formula  space group  system  theory  remark  energy of substitution [eV]
breyite (CaSiO3)  P-1  Sn substituting for Si (site 1 of 3), 1 in 6  DFT-HSE06  -  5.5
In4SSeTe2  R3m, rhombohedral  As_{Te} (site 1 of 2), 1 in 8  HSE06+D3(BJ)  -  1.4
tetragonal strontium titanate  -  Rh_{Ti}, 1 in 8  MACE-MPA-0 (machine-learned potential)  -  7.5
Ag5Pd4  I4/mmm, tetragonal  Mg_{Ag} (next to 6 Ag and 6 Pd), 1 in 15  r²SCAN+SOC  doubtful: it includes the strain energy of another functional's geometry  -1.4